Calculated properties

formula; symmetry; theory; electronic density of states near the Fermi level (within about 0.2 eV) [states/eV per atom]; avg. Fermi velocity vF [10⁵ m/s]
ZrCu; P4/nmm; AM05; 0.577; 5.048